Simulation summary

Sn2GaPtBa (I4mm); r²SCAN+SOC; formation enthalpy: -0.7 eV/atom
ScInAl2N4 (R-3m); PET-OMAD-S (machine-learned potential); formation enthalpy: -1.1 eV/atom